Compound & Symmetry & Functional & E$_{f}$ [eV atom⁻¹] \\
\hline
KSrBiBr$_{6}$ & No. 149 & HSE06 hybrid DFT & -1.6 \\
Ca$_{2}$IrGaN & No. 123 & vdW-DF3-opt1 & -0.7 \\